DFT results

Crystal; System; Functional; Remark; Initial-state O 1s core-level binding energy shift relative to the O average in the defect-free film [eV]; O 1s binding energy shift without final-state effects, relative to the same atom in the absence of the defect [eV]
a-GaZnO (Ga:Zn = 5:1); "O atom (bonded to 2 Ga and 1 Zn; 3.85 Å from the defect) at two interstitial H from a split H2 (charge 0; as one H on metal and a hydroxyl; the metals nearest to either H are Ga at 1.6 Å, Ga at 2.4 Å, Ga at 2.5 Å, Zn at 2.8 Å and Ga at 3.0 Å)"; r²SCAN; "not checked against measurements; a learned potential made the glass; with the core hole its sign may differ"; 0.15; 0.22
amorphous InGaZnO4 generated with a cooling rate of 270 K/ps; "O atom (bonded to 2 In and 1 Ga; 3.19 Å from the defect) at an O vacancy with one H 2.3 Å away (charge -1; as H on metal; the missing O was bonded to 2 In and 2 Zn; the metals nearest to the vacant site are Zn at 1.6 Å, In at 1.8 Å, Zn at 1.9 Å, In at 2.3 Å and Ga at 3.4 Å)"; r²SCAN; "not checked against measurements; a learned potential made the glass; it may ionize in a larger cell; metals trap two of the electrons, and in HSE06 such forms are almost never as stable as charge +1; without the cell's charged background, about 0.2 eV higher per unit of positive charge; with the core hole its sign may differ"; -0.73; 0.07
amorphous In-Ga-Zn-O (In:Ga:Zn = 4:1:1); "O atom (bonded to 1 In and 3 Zn; 3.06 Å from the defect) at interstitial H (charge -1; as H on metal; nearest metals Zn at 1.7 Å, In at 1.9 Å, In at 3.1 Å, Zn at 3.2 Å and In at 3.2 Å)"; r²SCAN; "not checked against measurements; a learned potential made the glass; usually not the lowest form at this charge; without the cell's charged background, about 0.2 eV higher per unit of positive charge; with the core hole its sign may differ"; -0.11; -0.01
amorphous In-Ga-Zn-O (In:Ga:Zn = 3:1:1); "O atom (bonded to 3 In and 1 Ga; 3.92 Å from the defect) at an O vacancy with one H 3.6 Å away (charge -1; as H on metal; the missing O was bonded to 3 In; the metals nearest to the vacant site are Ga at 1.7 Å, In at 1.7 Å, In at 2.3 Å, In at 3.1 Å and In at 3.1 Å)"; r²SCAN; "not checked against measurements; a learned potential made the glass; it may ionize in a larger cell; metals trap two of the electrons, and in HSE06 such forms are almost never as stable as charge +1; without the cell's charged background, about 0.2 eV higher per unit of positive charge; with the core hole its sign may differ"; -0.14; 0.14
amorphous In-Ga-Zn-O (In:Ga:Zn = 1:3:6); "O atom (bonded to 2 Ga and 1 Zn; 1.76 Å from the defect) at interstitial H (charge -1; as a hydroxyl; nearest metals Zn at 2.4 Å, Ga at 2.4 Å, Zn at 2.5 Å, Zn at 2.6 Å and Ga at 2.6 Å)"; r²SCAN; "not checked against measurements; a learned potential made the glass; metals trap two of the electrons, and in HSE06 such forms are almost never as stable as charge +1; includes a lasting rearrangement of the glass; without the cell's charged background, about 0.2 eV higher per unit of positive charge; with the core hole its sign may differ"; 0.40; -0.01
a-In2O3; "O atom (bonded to 4 In; 3.54 Å from the defect) at an O vacancy (charge +2; the missing O was bonded to 3 In; nearest metals In at 2.3 Å, In at 2.4 Å, In at 3.3 Å, In at 3.4 Å and In at 4.0 Å)"; r²SCAN; "not checked against measurements; a learned potential made the glass; includes a lasting rearrangement of the glass; without the cell's charged background, about 0.2 eV higher per unit of positive charge; with the core hole its sign may differ"; 0.05; -0.18
amorphous In-Ga-Zn-O (In:Ga:Zn = 5:1:6); "O atom (bonded to 2 In and 1 Zn; 2.89 Å from the defect) at an O vacancy with one H 2.7 Å away (charge -1; as H on metal; the missing O was bonded to 1 In, 1 Ga and 1 Zn; the metals nearest to the vacant site are Ga at 1.6 Å, Zn at 1.7 Å, In at 2.3 Å, Zn at 3.2 Å and Zn at 3.7 Å)"; r²SCAN; "not checked against measurements; a learned potential made the glass; it may ionize in a larger cell; metals trap two of the electrons, and in HSE06 such forms are almost never as stable as charge +1; without the cell's charged background, about 0.2 eV higher per unit of positive charge; with the core hole its sign may differ"; -0.23; 0.01
amorphous In-Ga-Zn-O (In:Ga:Zn = 3:2:1); "O atom (bonded to 1 In and 2 Ga; 2.78 Å from the defect) at an O vacancy holding two H (charge 0; as two H on metals; the missing O was bonded to 2 In and 2 Ga; nearest metals Ga at 1.6 Å, Ga at 1.9 Å, In at 2.9 Å, In at 3.4 Å and In at 3.5 Å)"; r²SCAN; "not checked against measurements; a learned potential made the glass; includes a lasting rearrangement of the glass; with the core hole its sign may differ"; 0.08; -0.06
amorphous In-Ga-Zn-O (In:Ga:Zn = 2:3:1); "O atom (bonded to 2 In and 2 Ga; 2.84 Å from the defect) at interstitial H (charge +1; as a hydroxyl; nearest metals Ga at 2.4 Å, Ga at 2.5 Å, In at 2.7 Å, Ga at 2.9 Å and Ga at 3.0 Å)"; r²SCAN; "not checked against measurements; a learned potential made the glass; without the cell's charged background, about 0.2 eV higher per unit of positive charge; with the core hole its sign may differ"; 0.70; 0.01
a-GaZnO (Ga:Zn = 2:1); "O atom (bonded to 3 Ga; 2.95 Å from the defect) at interstitial H (charge +1; as a hydroxyl; nearest metals Ga at 2.5 Å, Ga at 2.6 Å, Ga at 2.7 Å, Zn at 2.9 Å and Ga at 2.9 Å)"; r²SCAN; "not checked against measurements; a learned potential made the glass; includes a lasting rearrangement of the glass; without the cell's charged background, about 0.2 eV higher per unit of positive charge; with the core hole its sign may differ"; 0.65; 0.26
amorphous In-Zn oxide (In:Zn = 1:1); "O atom (bonded to 2 In and 2 Zn; 2.62 Å from the defect) at an O vacancy with one H 3.4 Å away (charge -1; as H on metal; the missing O was bonded to 3 In and 1 Zn; the metals nearest to the vacant site are Zn at 1.6 Å, In at 1.9 Å, In at 1.9 Å, In at 2.8 Å and In at 3.4 Å)"; r²SCAN; "not checked against measurements; a learned potential made the glass; it may ionize in a larger cell; metals trap two of the electrons, and in HSE06 such forms are almost never as stable as charge +1; without the cell's charged background, about 0.2 eV higher per unit of positive charge; with the core hole its sign may differ"; 0.26; 0.06
amorphous In-Ga-Zn-O (In:Ga:Zn = 2:1:3); "O atom (bonded to 1 In and 4 Zn; 2.98 Å from the defect) at an O vacancy with one H 2.6 Å away (charge -1; as H on metal; the missing O was bonded to 3 In and 1 Zn; the metals nearest to the vacant site are In at 1.8 Å, Zn at 2.3 Å, In at 2.3 Å, In at 2.6 Å and Zn at 2.8 Å)"; r²SCAN; "not checked against measurements; a learned potential made the glass; it may ionize in a larger cell; metals trap two of the electrons, and in HSE06 such forms are almost never as stable as charge +1; without the cell's charged background, about 0.2 eV higher per unit of positive charge; with the core hole its sign may differ"; -0.16; -0.34
amorphous In-Ga-Zn-O (In:Ga:Zn = 5:1:3); "O atom (bonded to 2 In and 2 Zn; 2.84 Å from the defect) at an O vacancy holding two H (charge +2; as one H on metal and a hydroxyl; the missing O was bonded to 2 In, 1 Ga and 1 Zn; nearest metals In at 2.2 Å, Zn at 2.2 Å, In at 2.3 Å, Ga at 2.3 Å and In at 3.4 Å)"; r²SCAN; "not checked against measurements; a learned potential made the glass; without the cell's charged background, about 0.2 eV higher per unit of positive charge; with the core hole its sign may differ"; 0.02; 0.06
amorphous Ga-Zn oxide (Ga:Zn = 1:2); "O atom (bonded to 1 Ga and 3 Zn; 2.99 Å from the defect) at an O vacancy holding two H (charge 0; as two H on metals; the missing O was bonded to 1 Ga and 3 Zn; nearest metals Ga at 1.7 Å, Zn at 2.2 Å, Zn at 2.4 Å, Zn at 2.5 Å and Zn at 3.3 Å)"; r²SCAN; "not checked against measurements; a learned potential made the glass; includes a lasting rearrangement of the glass; with the core hole its sign may differ"; 0.31; 0.06
amorphous In-Ga-Zn-O (In:Ga:Zn = 10:1:1); "O atom (bonded to 4 In; 2.92 Å from the defect) at an O vacancy holding one H (charge +1; as H on metal; the missing O was bonded to 3 In and 1 Ga; nearest metals Ga at 1.9 Å, In at 2.3 Å, In at 2.5 Å, In at 2.8 Å and In at 3.5 Å)"; r²SCAN; "not checked against measurements; a learned potential made the glass; without the cell's charged background, about 0.2 eV higher per unit of positive charge; with the core hole its sign may differ"; 0.52; 0.28
a-InGaO (In:Ga = 1:5); "O atom (bonded to 1 In and 2 Ga; 3.70 Å from the defect) at interstitial H (charge +1; as a hydroxyl; nearest metals Ga at 2.4 Å, Ga at 2.5 Å, Ga at 2.6 Å, Ga at 3.0 Å and Ga at 3.4 Å)"; r²SCAN; "not checked against measurements; a learned potential made the glass; without the cell's charged background, about 0.2 eV higher per unit of positive charge; with the core hole its sign may differ"; -0.27; 0.09
a-InGaO (In:Ga = 1:2); "O atom (bonded to 2 In and 1 Ga; 2.97 Å from the defect) at an O vacancy with one H 2.7 Å away (charge -1; as H on metal; the missing O was bonded to 1 In and 2 Ga; the metals nearest to the vacant site are Ga at 0.8 Å, In at 2.3 Å, Ga at 2.8 Å, Ga at 3.2 Å and Ga at 3.5 Å)"; r²SCAN; "not checked against measurements; a learned potential made the glass; metals trap two of the electrons, and in HSE06 such forms are almost never as stable as charge +1; without the cell's charged background, about 0.2 eV higher per unit of positive charge; with the core hole its sign may differ"; -0.57; 0.10
a-InZnO (In:Zn = 1:5); "O atom (bonded to 4 Zn; 2.49 Å from the defect) at an O vacancy holding one H (charge -1; as H on metal; the missing O was bonded to 4 Zn; nearest metals Zn at 1.9 Å, Zn at 1.9 Å, Zn at 2.0 Å, Zn at 2.5 Å and In at 3.0 Å)"; r²SCAN; "not checked against measurements; a learned potential made the glass; it may ionize in a larger cell; metals trap two of the electrons, and in HSE06 such forms are almost never as stable as charge +1; without the cell's charged background, about 0.2 eV higher per unit of positive charge; with the core hole its sign may differ"; 0.21; 0.39
a-Ga2O3; "O atom (bonded to 3 Ga; 3.49 Å from the defect) at an O vacancy (charge 0; the missing O was bonded to 3 Ga; nearest metals Ga at 1.4 Å, Ga at 1.8 Å, Ga at 2.2 Å, Ga at 2.8 Å and Ga at 3.0 Å)"; r²SCAN; "not checked against measurements; a learned potential made the glass; with the core hole its sign may differ"; -0.26; -0.10
amorphous In-Ga-Zn oxide (In:Ga:Zn = 1:3:2); "O atom (bonded to 2 Ga and 1 Zn; 3.65 Å from the defect) at an O vacancy (charge +2; the missing O was bonded to 2 In and 1 Ga; nearest metals In at 2.2 Å, Ga at 2.8 Å, In at 3.0 Å, Zn at 3.2 Å and Ga at 3.3 Å)"; r²SCAN; "not checked against measurements; a learned potential made the glass; without the cell's charged background, about 0.2 eV higher per unit of positive charge; with the core hole its sign may differ"; 0.11; 0.06
amorphous In-Ga-Zn oxide (In:Ga:Zn = 1:4:1); "O atom (bonded to 1 In, 2 Ga and 1 Zn; 3.78 Å from the defect) at interstitial H (charge +1; as a hydroxyl; nearest metals Ga at 2.3 Å, Ga at 2.4 Å, Zn at 2.5 Å, Zn at 2.6 Å and Ga at 3.1 Å)"; r²SCAN; "not checked against measurements; a learned potential made the glass; without the cell's charged background, about 0.2 eV higher per unit of positive charge; with the core hole its sign may differ"; 0.68; 0.26
a-InGaO (In:Ga = 2:1); "O atom (bonded to 3 In and 1 Ga; 3.94 Å from the defect) at an O vacancy holding one H (charge -1; as H on metal; the missing O was bonded to 2 In and 1 Ga; nearest metals Ga at 1.6 Å, In at 1.9 Å, In at 2.4 Å, In at 3.1 Å and Ga at 3.1 Å)"; r²SCAN; "not checked against measurements; a learned potential made the glass; metals trap two of the electrons, and in HSE06 such forms are almost never as stable as charge +1; without the cell's charged background, about 0.2 eV higher per unit of positive charge; with the core hole its sign may differ"; -0.02; 0.01
amorphous In-Ga-Zn-O (In:Ga:Zn = 1:2:1); "O atom (bonded to 1 Ga and 2 Zn; to 1 In, 1 Ga and 2 Zn without the defect; 3.24 Å from the defect) at interstitial H (charge -1; as a hydroxyl; nearest metals Ga at 2.4 Å, Zn at 2.6 Å, In at 3.0 Å, Ga at 3.1 Å and Ga at 3.5 Å)"; r²SCAN; "not checked against measurements; a learned potential made the glass; it may ionize in a larger cell; metals trap two of the electrons, and in HSE06 such forms are almost never as stable as charge +1; without the cell's charged background, about 0.2 eV higher per unit of positive charge; with the core hole its sign may differ"; -0.65; -0.60
a-InZnO (In:Zn = 1:2); "O atom (bonded to 1 In and 3 Zn; 3.68 Å from the defect) at an O vacancy holding two H (charge 0; as two H on metals; the missing O was bonded to 1 In and 3 Zn; nearest metals Zn at 1.9 Å, Zn at 2.0 Å, In at 2.1 Å, Zn at 2.7 Å and Zn at 2.9 Å)"; r²SCAN; "not checked against measurements; a learned potential made the glass; with the core hole its sign may differ"; -0.07; -0.01
a-InZnO (In:Zn = 2:1); "O atom (bonded to 2 In and 2 Zn; 3.70 Å from the defect) at interstitial H (charge +1; as a hydroxyl; nearest metals Zn at 2.4 Å, Zn at 2.5 Å, In at 2.6 Å, Zn at 2.6 Å and Zn at 3.0 Å)"; r²SCAN; "not checked against measurements; a learned potential made the glass; without the cell's charged background, about 0.2 eV higher per unit of positive charge; with the core hole its sign may differ"; 0.38; 0.27
a-GaZnO (Ga:Zn = 1:1); "O atom (bonded to 2 Ga and 1 Zn; 3.62 Å from the defect) at an O vacancy holding two H (charge +2; as one H on metal and a hydroxyl; the missing O was bonded to 2 Ga and 1 Zn; nearest metals Zn at 1.7 Å, Ga at 1.8 Å, Ga at 3.0 Å, Ga at 3.1 Å and Ga at 3.6 Å)"; r²SCAN; "not checked against measurements; a learned potential made the glass; includes a lasting rearrangement of the glass; without the cell's charged background, about 0.2 eV higher per unit of positive charge; with the core hole its sign may differ"; 0.23; 0.01
a-InZnO (In:Zn = 5:1); "O atom (bonded to 4 In; 3.62 Å from the defect) at interstitial H (charge -1; as a hydroxyl; nearest metals Zn at 2.6 Å, In at 2.6 Å, In at 2.7 Å, In at 2.8 Å and In at 2.8 Å)"; r²SCAN; "not checked against measurements; a learned potential made the glass; it may ionize in a larger cell; metals trap two of the electrons, and in HSE06 such forms are almost never as stable as charge +1; includes a lasting rearrangement of the glass; without the cell's charged background, about 0.2 eV higher per unit of positive charge; with the core hole its sign may differ"; -0.18; 0.04
amorphous In-Ga-Zn-O (In:Ga:Zn = 1:1:4); "O atom (bonded to 1 In, 1 Ga and 3 Zn; to 1 In, 1 Ga and 2 Zn without the defect; 3.49 Å from the defect) at interstitial H (charge +1; as a hydroxyl; nearest metals Zn at 2.4 Å, Zn at 2.4 Å, Zn at 2.5 Å, Zn at 2.7 Å and In at 2.7 Å)"; r²SCAN; "not checked against measurements; a learned potential made the glass; without the cell's charged background, about 0.2 eV higher per unit of positive charge; with the core hole its sign may differ"; 0.08; 0.03
amorphous In-Ga-Zn oxide (In:Ga:Zn = 2:1:2); "O atom (bonded to 2 In and 1 Ga; 3.29 Å from the defect) at interstitial H (charge +1; as a hydroxyl; nearest metals In at 2.6 Å, In at 2.7 Å, Ga at 2.7 Å, In at 2.8 Å and In at 3.0 Å)"; r²SCAN; "not checked against measurements; a learned potential made the glass; without the cell's charged background, about 0.2 eV higher per unit of positive charge; with the core hole its sign may differ"; -0.11; 0.14
amorphous Ga-Zn oxide (Ga:Zn = 1:5); "O atom (of a hydroxyl; neighbours Zn at 2.00 Å (which has 3 O), Zn at 2.10 Å (4 O), Zn at 2.20 Å (5 O); H at 0.990 Å; 0.99 Å from the defect) at interstitial H (charge -1; as a hydroxyl; nearest metals Zn at 2.3 Å, Zn at 2.4 Å, Zn at 2.6 Å, Ga at 2.6 Å and Zn at 2.6 Å)"; r²SCAN; "not checked against measurements; a learned potential made the glass; metals trap two of the electrons, and in HSE06 such forms are almost never as stable as charge +1; includes a lasting rearrangement of the glass; without the cell's charged background, about 0.2 eV higher per unit of positive charge; with the core hole its sign may differ"; 0.23; -0.32